Computed values

[r2SCAN meta-GGA] ZrZnInGa (Pmmm): elastic constant (C11) = 186 GPa, elastic constant (C12) = 59.9 GPa, elastic constant (C13) = 56.8 GPa, elastic constant (C22) = 193 GPa, elastic constant (C23) = 63.7 GPa, elastic constant (C33) = 176 GPa
[r2SCAN meta-GGA] Rb2AgGaF6 (Fm-3m): energy above hull = 0.0 meV/atom, cohesive energy = 3.94 eV/atom, density = 4.82 g/cm³
[r2SCAN meta-GGA] Ba4Pt3Ag (Pmm2): nearest neighbours (Pt–Ag) = 2.86 Å, nearest neighbours (Pt–Pt) = 3.03 Å, nearest neighbours (Ba–Pt) = 3.18 Å
[r2SCAN meta-GGA] Zr2AgC (R-3m): states at the Fermi level = 0.61 per eV per atom
[r2SCAN+rVV10] CsYMnTe3 (Cmcm): mean Bader charge (Cs) = 0.79 e, mean Bader charge (Y) = 1.87 e, mean Bader charge (Mn) = 0.89 e, mean Bader charge (Te) = -1.18 e
[r2SCAN+U shifted to the HSE06 gap] CoVAsO6 (P-31c): refractive index at 589 nm (across c) = 2.95, refractive index at 589 nm (along c) = 2.67
[HSE06 hybrid DFT] ZrRh4Zn2Si (P4/mmm): calculated band gap = 0.00 eV
[r2SCAN meta-GGA] La3AlSi2 (Pnma): nearest neighbours (Al–Si) = 2.52 Å, nearest neighbours (La–Al) = 3.14 Å, nearest neighbours (La–Si) = 3.14 Å
[r2SCAN meta-GGA] TiPt3 (Pmmn): formation energy = -0.88 eV/atom
[r2SCAN meta-GGA] Ca3Pt2Zn2As4 (P-3m1): wavelength (dip in reflectance) = 560 nm, reflectance (dip in reflectance) = 29 %
[r2SCAN+rVV10] RbKHfS3 (C2/c): band centre from the valence band top (filled shells, S 3p) = -1.66 eV
[r2SCAN meta-GGA] Zn2(OH)3Cl (Pnma): hole mass (along b) = 1.6 m_e, hole mass (along c) = 3.3 m_e, hole mass (along a) = 7.9 m_e